Relaxed structures from a DFT study of N on Si's site at the Si core of the Frank partial of vacancy type in SiC (P63mc)

They can include metastable forms and reference structures, such as a clean host or a free molecule. Learned potentials proposed many of the starting structures, and made any amorphous part.

The defect in the dipole's cell (C360NSi359, charge +1), relaxed in r2SCAN:
720
Lattice="15.9459 -19.0004 0.0069 16.0182 19.0004 0.1043 0 0 12.3107" pbc="T T T"
Si 21.267 -10.878 0.049
C 15.934 -9.076 0.034
C 21.254 -8.986 0.058
Si 19.473 -8.432 0.053
Si 24.797 -8.024 0.072
C 14.191 -6.493 0.053
C 19.479 -6.543 0.076
C 24.798 -6.144 0.072
Si 15.976 -5.933 0.07
Si 21.233 -5.86 0.079
C 16.022 -4.062 0.105
C 21.247 -3.99 0.099
C 10.705 -3.711 0.069
Si 17.783 -3.441 0.11
Si 12.543 -3.338 0.104
C 17.859 -1.566 0.145
Si 21.302 -0.928 0.129
C 8.99 2.868 0.121
C 19.49 3.42 0.149
Si 21.246 3.984 0.136
C 10.69 5.611 0.118
Si 7.121 5.753 0.069
C 21.28 5.838 0.109
C 16.01 5.932 0.122
Si 12.457 6.382 0.12
Si 17.77 6.572 0.114
C 7.129 7.663 0.069
C 12.467 8.263 0.099
C 17.769 8.463 0.091
Si 10.659 8.693 0.091
Si 15.991 9.081 0.092
C 10.662 10.58 0.073
C 12.686 -1.512 0.186
Si 10.976 -0.869 0.236
Si 16.119 -0.936 0.158
C 16.121 0.93 0.19
Si 14.384 1.552 0.207
Si 19.503 1.552 0.203
C 14.292 3.412 0.162
Si 10.733 3.751 0.155
Si 16.029 4.059 0.151
C 11.042 0.92 0.294
C 21.235 0.905 0.255
Si 9.221 1.027 0.4
Si 6.359 0.231 1.226
C 4.497 -0.357 1.348
C 7.997 -3.321 1.409
C 2.631 -2.902 1.449
Si 4.46 -2.306 1.421
Si 0.807 0.326 1.431
C 16.793 -16.751 1.473
C 18.623 -14.198 1.523
C 13.238 -14.043 1.505
Si 15.038 -13.488 1.517
C 15.042 -11.572 1.546
C 9.728 -11.121 1.521
Si 13.284 -10.832 1.54
C 7.945 -8.398 1.504
Si 11.512 -8.155 1.542
C 6.164 -5.679 1.479
Si 7.969 -5.228 1.465
C 30.914 -0.303 1.548
Si 27.36 0.541 1.548
C 6.353 2.288 1.482
Si 2.674 2.881 1.473
Si 20.411 -13.514 1.551
C 20.404 -11.583 1.578
Si 18.61 -10.995 1.565
C 18.598 -9.095 1.584
C 13.263 -8.94 1.558
C 23.927 -8.733 1.607
Si 16.828 -8.459 1.58
Si 22.123 -8.291 1.6
C 16.839 -6.57 1.606
C 22.126 -6.413 1.615
C 11.516 -6.272 1.559
Si 18.603 -5.94 1.617
Si 13.334 -5.836 1.593
Si 23.876 -5.668 1.608
C 18.636 -4.066 1.644
C 13.392 -3.986 1.639
C 23.86 -3.821 1.613
Si 15.174 -3.421 1.65
Si 20.382 -3.411 1.646
Si 9.815 -3.012 1.611
C 29.119 -2.924 1.577
Si 25.491 -2.842 1.613
C 27.383 2.514 1.565
Si 29.212 3.026 1.579
Si 8.04 3.312 1.634
Si 23.896 3.74 1.588
C 8.032 5.225 1.621
C 23.941 5.592 1.608
Si 25.756 5.98 1.606
Si 9.778 6.105 1.648
Si 20.416 6.502 1.643
C 9.798 7.992 1.631
Si 7.983 8.384 1.61
C 15.122 8.428 1.635
C 20.42 8.382 1.623
Si 23.997 8.713 1.613
Si 13.328 8.95 1.633
Si 18.656 9.076 1.626
C 13.317 10.853 1.612
C 18.643 10.974 1.609
Si 11.509 11.316 1.609
Si 22.203 11.41 1.604
Si 16.86 11.634 1.607
C 11.494 13.241 1.599
C 16.844 13.557 1.588
Si 13.224 14.097 1.589
Si 18.642 14.173 1.58
Si 14.985 16.757 1.563
C 15.269 -1.555 1.696
C 20.465 -1.547 1.68
Si 23.98 -1.001 1.653
Si 13.542 -0.916 1.723
Si 18.708 -0.942 1.69
C 18.695 0.924 1.744
Si 16.952 1.562 1.73
C 11.679 3.325 1.706
C 22.115 3.301 1.669
C 16.895 3.438 1.693
Si 13.408 3.994 1.696
Si 18.639 4.055 1.685
C 13.371 5.847 1.663
C 18.642 5.928 1.656
Si 15.124 6.541 1.657
C 9.947 -1.18 1.803
N 23.936 0.815 1.769
C 13.565 0.927 1.756
Si 11.825 1.509 1.808
Si 22.131 1.465 1.777
C 8.763 -0.068 2.049
C 7.283 -0.56 2.614
Si 7.181 -2.512 2.903
Si 3.575 0.307 2.922
C 14.057 -16.69 3.012
Si 15.889 -16.094 3.019
Si 12.378 -13.317 3.049
Si 8.846 -7.856 3.043
C 8.83 -5.957 3.021
Si 5.314 -4.95 3.011
C 5.347 -3.005 2.971
C 1.728 -0.323 2.961
C 24.673 1.385 3.019
C 3.593 2.239 3.003
Si 5.41 2.911 3.03
C 15.92 -14.172 3.051
Si 17.72 -13.553 3.066
C 17.719 -11.635 3.097
C 12.376 -11.402 3.073
Si 15.944 -10.971 3.09
Si 21.267 -10.878 3.124
Si 10.635 -10.581 3.063
C 15.934 -9.076 3.111
C 21.254 -8.986 3.132
C 10.598 -8.69 3.073
Si 14.176 -8.372 3.103
Si 19.472 -8.435 3.13
Si 24.798 -8.024 3.144
C 14.191 -6.493 3.13
C 24.8 -6.144 3.144
Si 15.976 -5.934 3.148
Si 10.658 -5.576 3.097
Si 26.516 -5.232 3.138
C 10.705 -3.711 3.147
C 26.484 -3.273 3.133
Si 28.184 -2.322 3.118
C 28.145 -0.268 3.085
Si 30.012 0.361 3.097
C 24.705 2.889 3.086
Si 26.554 3.285 3.113
C 5.387 4.876 3.083
C 26.586 5.207 3.14
Si 7.121 5.753 3.147
Si 23.08 6.31 3.142
C 7.129 7.663 3.146
C 23.08 8.185 3.148
C 10.662 10.579 3.148
C 21.306 10.839 3.145
Si 14.176 11.559 3.147
Si 19.54 11.584 3.144
C 14.15 13.501 3.13
C 19.53 13.504 3.123
Si 15.934 14.189 3.125
C 15.91 16.119 3.105
Si 17.735 16.751 3.091
C 19.476 -6.548 3.152
Si 21.228 -5.869 3.159
C 16.022 -4.063 3.183
C 21.237 -4.008 3.179
Si 17.782 -3.442 3.189
Si 12.543 -3.339 3.182
Si 22.969 -3.338 3.168
C 17.859 -1.567 3.226
C 23.06 -1.485 3.179
Si 16.119 -0.938 3.237
Si 21.311 -0.94 3.242
C 8.99 2.868 3.199
C 14.293 3.412 3.239
C 19.503 3.414 3.222
Si 10.733 3.751 3.233
Si 21.261 3.968 3.213
Si 16.03 4.059 3.228
C 10.689 5.611 3.195
C 21.284 5.828 3.175
C 16.01 5.932 3.199
Si 12.457 6.382 3.197
Si 17.769 6.571 3.191
C 12.467 8.262 3.176
C 17.769 8.462 3.168
Si 10.659 8.693 3.168
Si 21.324 8.949 3.156
Si 15.991 9.081 3.17
C 15.975 10.984 3.15
C 12.686 -1.513 3.263
Si 10.976 -0.869 3.313
C 16.122 0.928 3.266
C 21.352 0.902 3.335
Si 19.565 1.548 3.278
Si 14.385 1.552 3.284
C 11.041 0.919 3.372
Si 9.221 1.026 3.477
C 25.2 0.542 4.227
Si 6.358 0.231 4.304
C 4.497 -0.357 4.427
Si 7.969 -5.228 4.542
C 7.997 -3.321 4.487
C 2.631 -2.902 4.527
Si 4.46 -2.307 4.5
Si 0.807 0.325 4.514
Si 27.194 0.545 4.536
C 16.792 -16.752 4.553
C 18.623 -14.198 4.601
C 13.235 -14.045 4.582
Si 15.036 -13.49 4.594
Si 20.411 -13.514 4.628
C 15.042 -11.573 4.623
C 9.73 -11.115 4.599
Si 18.61 -10.995 4.643
Si 13.284 -10.831 4.616
C 13.263 -8.939 4.633
C 7.945 -8.397 4.581
Si 11.511 -8.155 4.618
C 11.515 -6.272 4.636
C 6.164 -5.679 4.557
Si 24.194 -1.066 4.594
C 30.919 -0.305 4.634
C 6.352 2.288 4.56
C 27.376 2.513 4.643
Si 2.673 2.88 4.551
Si 14.984 16.756 4.644
C 20.404 -11.583 4.655
C 18.598 -9.096 4.662
C 23.927 -8.735 4.683
Si 16.828 -8.459 4.658
Si 22.119 -8.3 4.679
C 16.839 -6.57 4.684
C 22.119 -6.429 4.693
Si 18.603 -5.94 4.694
Si 13.334 -5.836 4.671
Si 23.869 -5.703 4.692
C 18.635 -4.067 4.722
C 13.391 -3.987 4.717
C 23.851 -3.883 4.693
Si 15.173 -3.421 4.728
Si 20.38 -3.41 4.726
Si 9.815 -3.013 4.689
Si 25.49 -2.936 4.684
C 29.118 -2.928 4.658
Si 29.201 3.024 4.659
Si 8.04 3.312 4.712
Si 23.885 3.761 4.657
C 8.032 5.224 4.698
C 23.942 5.612 4.658
C 13.371 5.846 4.74
C 18.644 5.927 4.73
Si 25.757 5.987 4.684
Si 9.778 6.104 4.726
Si 15.124 6.54 4.734
Si 20.418 6.498 4.714
C 9.799 7.99 4.709
Si 7.984 8.383 4.686
C 15.122 8.427 4.712
C 20.421 8.38 4.696
Si 23.997 8.714 4.687
Si 13.328 8.949 4.711
Si 18.657 9.075 4.702
C 13.318 10.852 4.69
C 18.644 10.973 4.686
Si 11.509 11.314 4.682
Si 22.203 11.411 4.681
Si 16.86 11.634 4.685
C 11.492 13.239 4.669
C 16.843 13.556 4.667
Si 13.222 14.095 4.667
Si 18.641 14.173 4.658
C 15.268 -1.556 4.774
C 20.458 -1.547 4.771
Si 13.542 -0.916 4.8
Si 18.709 -0.942 4.772
C 13.565 0.927 4.831
C 18.713 0.925 4.806
Si 16.963 1.563 4.796
C 11.679 3.325 4.783
C 22.097 3.341 4.758
C 16.899 3.438 4.767
Si 13.408 3.994 4.773
Si 18.643 4.053 4.76
C 9.947 -1.18 4.881
Si 11.825 1.509 4.885
Si 22.186 1.501 4.949
C 8.763 -0.068 5.126
C 7.283 -0.56 5.692
Si 24.464 1.274 5.878
C 5.347 -3.006 6.049
Si 7.181 -2.512 5.981
C 1.728 -0.325 6.041
Si 3.574 0.306 6.001
C 14.046 -16.693 6.088
Si 15.882 -16.098 6.096
C 15.917 -14.174 6.128
Si 17.717 -13.555 6.143
Si 12.387 -13.302 6.127
Si 10.638 -10.577 6.14
Si 8.846 -7.856 6.12
C 8.83 -5.956 6.099
Si 5.314 -4.95 6.088
C 28.044 -0.267 6.122
C 3.592 2.239 6.082
Si 5.409 2.911 6.108
C 17.718 -11.637 6.174
C 12.384 -11.391 6.152
Si 15.943 -10.971 6.168
Si 21.267 -10.881 6.203
C 15.934 -9.077 6.189
C 21.253 -8.991 6.211
C 10.598 -8.687 6.15
Si 14.176 -8.371 6.18
Si 19.473 -8.434 6.207
Si 24.8 -8.034 6.226
C 14.191 -6.493 6.207
C 19.479 -6.545 6.23
C 24.801 -6.162 6.227
Si 15.976 -5.933 6.225
Si 21.233 -5.864 6.234
Si 10.658 -5.576 6.175
Si 26.518 -5.254 6.219
C 10.705 -3.711 6.224
Si 22.985 -3.31 6.221
C 26.486 -3.319 6.214
Si 28.157 -2.327 6.188
C 23.143 -1.407 6.197
Si 29.967 0.358 6.157
C 24.71 3.08 6.173
Si 26.553 3.32 6.195
C 5.387 4.875 6.161
C 26.607 5.238 6.218
Si 7.121 5.752 6.224
Si 23.078 6.313 6.214
C 7.13 7.662 6.223
C 23.081 8.188 6.223
C 17.77 8.462 6.245
Si 10.662 8.69 6.245
Si 21.324 8.949 6.232
Si 15.992 9.081 6.247
C 10.665 10.575 6.225
C 21.305 10.84 6.222
C 15.975 10.984 6.228
Si 14.176 11.558 6.225
Si 19.54 11.584 6.221
C 14.148 13.499 6.209
C 19.529 13.504 6.201
Si 15.932 14.189 6.203
C 15.907 16.118 6.184
Si 17.734 16.75 6.169
C 16.022 -4.062 6.261
C 21.248 -3.995 6.253
Si 17.782 -3.441 6.266
Si 12.543 -3.339 6.26
C 17.857 -1.566 6.304
C 12.685 -1.512 6.341
Si 16.119 -0.936 6.314
Si 21.342 -0.917 6.305
C 16.127 0.93 6.336
C 8.99 2.868 6.277
C 14.293 3.412 6.315
C 19.492 3.419 6.303
Si 10.733 3.751 6.31
Si 21.248 3.983 6.291
Si 16.03 4.058 6.303
C 10.69 5.611 6.273
C 21.279 5.841 6.255
C 16.011 5.932 6.275
Si 12.458 6.381 6.275
Si 17.77 6.571 6.266
C 12.469 8.26 6.254
Si 10.976 -0.869 6.391
C 11.041 0.919 6.449
C 21.27 0.912 6.437
Si 19.535 1.55 6.364
Si 14.387 1.552 6.357
Si 9.221 1.027 6.555
Si 6.359 0.23 7.382
C 4.498 -0.358 7.505
C 25.261 0.45 7.497
C 16.787 -16.753 7.629
C 6.164 -5.679 7.634
Si 7.969 -5.228 7.62
C 7.997 -3.321 7.565
C 2.631 -2.903 7.605
Si 4.46 -2.307 7.577
Si 0.794 0.324 7.587
Si 27.188 0.531 7.645
C 6.353 2.288 7.638
Si 2.671 2.879 7.628
C 18.621 -14.199 7.679
C 13.236 -14.042 7.66
Si 15.036 -13.49 7.672
Si 20.41 -13.515 7.706
C 15.043 -11.573 7.701
C 20.403 -11.585 7.733
C 9.732 -11.108 7.677
Si 18.609 -10.996 7.72
Si 13.287 -10.827 7.695
C 18.598 -9.095 7.74
C 13.264 -8.936 7.713
Si 16.828 -8.459 7.735
C 7.944 -8.396 7.658
Si 11.512 -8.153 7.696
C 11.516 -6.271 7.714
Si 13.334 -5.836 7.749
C 29.107 -2.925 7.732
Si 24.217 -1.108 7.701
C 30.888 -0.306 7.702
C 27.369 2.515 7.723
Si 29.194 3.024 7.736
Si 23.879 3.791 7.729
C 23.937 5.634 7.745
C 16.842 13.556 7.744
Si 13.218 14.094 7.744
Si 18.641 14.172 7.736
Si 14.973 16.756 7.718
C 23.926 -8.739 7.763
Si 22.118 -8.302 7.756
C 16.84 -6.569 7.761
C 22.116 -6.432 7.77
Si 18.605 -5.939 7.771
Si 23.862 -5.705 7.764
C 18.639 -4.064 7.798
C 13.392 -3.986 7.794
C 23.837 -3.882 7.763
Si 15.173 -3.42 7.805
Si 20.387 -3.407 7.798
Si 9.815 -3.013 7.767
Si 25.491 -2.97 7.759
C 15.267 -1.555 7.85
C 20.477 -1.546 7.835
Si 18.716 -0.94 7.843
Si 8.04 3.312 7.79
C 16.892 3.439 7.845
C 22.091 3.354 7.835
Si 13.408 3.994 7.85
Si 18.635 4.057 7.836
C 8.032 5.224 7.776
C 13.372 5.846 7.818
C 18.641 5.931 7.808
Si 25.759 5.996 7.76
Si 9.779 6.104 7.804
Si 15.125 6.54 7.812
Si 20.414 6.508 7.792
C 9.799 7.99 7.787
Si 7.984 8.381 7.765
C 15.124 8.426 7.79
C 20.419 8.387 7.775
Si 23.997 8.716 7.765
Si 13.33 8.947 7.789
Si 18.656 9.077 7.78
C 13.319 10.849 7.768
C 18.643 10.974 7.764
Si 11.511 11.308 7.763
Si 22.202 11.41 7.759
Si 16.859 11.634 7.763
C 11.494 13.228 7.753
Si 13.541 -0.915 7.877
C 13.566 0.928 7.907
C 18.685 0.926 7.889
Si 16.948 1.563 7.877
C 11.679 3.325 7.861
C 9.947 -1.18 7.959
Si 11.825 1.509 7.961
Si 22.152 1.512 8.015
C 8.763 -0.068 8.204
C 7.283 -0.56 8.77
Si 24.454 1.27 8.987
C 5.347 -3.006 9.126
Si 7.181 -2.512 9.059
C 1.724 -0.325 9.113
Si 3.572 0.306 9.075
C 14.044 -16.693 9.166
Si 15.881 -16.098 9.174
C 15.917 -14.174 9.206
Si 17.717 -13.555 9.221
Si 12.386 -13.303 9.203
C 12.384 -11.391 9.229
Si 15.944 -10.971 9.246
Si 10.639 -10.576 9.218
C 10.599 -8.686 9.229
Si 8.845 -7.857 9.198
C 8.83 -5.957 9.177
Si 5.314 -4.95 9.166
C 28.042 -0.267 9.219
Si 29.963 0.358 9.241
C 3.591 2.238 9.158
Si 5.409 2.91 9.185
C 5.387 4.875 9.238
Si 17.732 16.75 9.245
C 17.719 -11.636 9.252
Si 21.266 -10.881 9.281
C 15.934 -9.076 9.267
C 21.253 -8.991 9.29
Si 14.176 -8.37 9.259
Si 19.472 -8.434 9.285
Si 24.798 -8.031 9.303
C 14.191 -6.492 9.285
C 19.478 -6.545 9.308
C 24.797 -6.156 9.304
Si 15.976 -5.933 9.303
Si 21.232 -5.865 9.311
Si 10.658 -5.576 9.253
Si 26.518 -5.256 9.3
C 16.023 -4.062 9.338
C 21.246 -3.997 9.33
C 10.705 -3.711 9.302
Si 17.784 -3.441 9.342
Si 12.543 -3.338 9.337
Si 22.982 -3.313 9.3
C 26.485 -3.323 9.297
Si 28.156 -2.327 9.268
C 23.143 -1.41 9.281
C 24.699 3.08 9.252
Si 26.549 3.317 9.27
C 26.604 5.236 9.295
Si 7.12 5.752 9.302
C 21.275 5.852 9.333
Si 23.075 6.325 9.294
Si 17.77 6.573 9.345
C 7.129 7.661 9.302
C 23.079 8.196 9.303
C 12.469 8.261 9.332
C 17.77 8.464 9.324
Si 10.661 8.691 9.324
Si 21.323 8.952 9.312
Si 15.992 9.081 9.325
C 10.664 10.577 9.306
C 21.305 10.841 9.301
C 15.975 10.984 9.306
Si 14.175 11.558 9.303
Si 19.539 11.584 9.299
C 14.146 13.501 9.286
C 19.529 13.504 9.279
Si 15.931 14.189 9.279
C 15.905 16.119 9.258
C 17.858 -1.566 9.376
C 12.686 -1.512 9.419
Si 16.118 -0.936 9.389
Si 21.34 -0.92 9.375
C 16.117 0.93 9.418
Si 14.382 1.552 9.437
Si 19.513 1.553 9.435
C 8.99 2.868 9.354
C 14.291 3.413 9.394
C 19.485 3.422 9.379
Si 10.734 3.751 9.388
Si 21.236 3.999 9.361
Si 16.028 4.06 9.382
C 10.69 5.611 9.351
C 16.011 5.933 9.355
Si 12.458 6.381 9.353
Si 10.976 -0.869 9.468
C 11.042 0.92 9.527
C 21.247 0.912 9.503
Si 9.222 1.027 9.632
Si 6.358 0.231 10.458
C 7.997 -3.321 10.642
C 4.496 -0.357 10.581
C 16.79 -16.752 10.706
C 13.235 -14.044 10.737
Si 15.036 -13.49 10.75
C 7.944 -8.398 10.738
C 6.164 -5.679 10.712
Si 7.969 -5.228 10.698
C 2.631 -2.902 10.681
Si 4.46 -2.307 10.654
Si 0.802 0.325 10.661
C 25.242 0.449 10.687
C 6.353 2.288 10.715
Si 2.672 2.88 10.705
C 18.622 -14.198 10.756
Si 20.411 -13.514 10.784
C 15.042 -11.573 10.779
C 20.404 -11.583 10.812
C 9.733 -11.111 10.754
Si 18.609 -10.995 10.798
Si 13.286 -10.828 10.772
C 18.598 -9.094 10.818
C 13.264 -8.937 10.791
C 23.926 -8.734 10.842
Si 16.828 -8.459 10.813
Si 22.118 -8.299 10.834
Si 11.512 -8.154 10.775
C 16.84 -6.569 10.839
C 22.116 -6.429 10.849
C 11.516 -6.271 10.792
Si 18.604 -5.939 10.849
Si 13.335 -5.836 10.827
Si 23.86 -5.7 10.842
C 23.834 -3.876 10.845
Si 9.815 -3.012 10.844
Si 25.488 -2.963 10.836
C 29.111 -2.926 10.81
Si 24.202 -1.113 10.804
C 30.905 -0.305 10.775
Si 27.19 0.536 10.756
C 27.369 2.51 10.801
Si 29.197 3.024 10.812
Si 23.87 3.802 10.798
C 23.936 5.637 10.826
Si 25.76 5.994 10.838
Si 7.984 8.383 10.843
Si 23.996 8.713 10.846
C 13.317 10.853 10.846
C 18.643 10.974 10.842
Si 11.508 11.315 10.845
Si 22.203 11.41 10.838
Si 16.859 11.634 10.84
C 11.49 13.241 10.84
C 16.843 13.557 10.821
Si 13.22 14.097 10.823
Si 18.641 14.173 10.813
Si 14.979 16.756 10.795
C 18.637 -4.066 10.876
C 13.392 -3.986 10.872
Si 15.174 -3.42 10.882
Si 20.383 -3.41 10.873
C 15.269 -1.555 10.928
C 20.462 -1.55 10.9
Si 18.706 -0.94 10.916
Si 8.04 3.312 10.867
C 11.679 3.325 10.939
C 16.892 3.44 10.925
C 22.078 3.373 10.902
Si 13.408 3.994 10.929
Si 18.635 4.058 10.916
C 8.032 5.224 10.854
C 13.372 5.846 10.896
C 18.642 5.931 10.889
Si 9.778 6.105 10.882
Si 15.124 6.541 10.89
Si 20.416 6.505 10.875
C 9.798 7.991 10.865
C 15.123 8.428 10.868
C 20.421 8.385 10.856
Si 13.328 8.95 10.866
Si 18.656 9.076 10.859
C 9.947 -1.18 11.036
Si 13.542 -0.915 10.956
C 13.565 0.928 10.988
C 18.678 0.926 10.968
Si 11.825 1.509 11.041
Si 16.942 1.563 10.956
Si 22.088 1.536 11.056
C 8.763 -0.068 11.282
C 7.283 -0.56 11.847
Si 24.279 1.341 11.998
Si 7.181 -2.512 12.136
C 14.054 -16.691 12.242
Si 5.314 -4.95 12.244
C 5.347 -3.006 12.204
C 1.727 -0.324 12.191
Si 3.574 0.306 12.153
C 3.593 2.239 12.236
Si 15.888 -16.095 12.25
C 15.918 -14.172 12.284
Si 17.719 -13.554 12.299
Si 12.384 -13.307 12.281
C 17.719 -11.636 12.33
C 12.382 -11.395 12.306
Si 15.943 -10.971 12.323
Si 10.637 -10.579 12.297
C 10.598 -8.688 12.307
Si 14.176 -8.372 12.337
Si 8.846 -7.856 12.276
C 8.83 -5.957 12.255
Si 10.658 -5.576 12.331
Si 28.172 -2.32 12.346
C 28.098 -0.27 12.287
Si 29.996 0.361 12.315
Si 5.41 2.911 12.263
C 24.702 3.073 12.329
Si 26.552 3.303 12.342
C 5.387 4.876 12.316
C 15.908 16.119 12.335
Si 17.734 16.751 12.322
Si 26.513 -5.234 12.387
Si 22.979 -3.301 12.381
C 26.475 -3.273 12.388
C 23.105 -1.397 12.359
C 26.602 5.224 12.374
Si 23.08 6.307 12.384
C 23.082 8.183 12.386
Si 21.325 8.948 12.392
C 21.306 10.839 12.379
C 15.975 10.985 12.383
Si 14.176 11.559 12.381
Si 19.54 11.584 12.377
C 14.149 13.501 12.363
C 19.53 13.504 12.356
Si 15.933 14.19 12.357
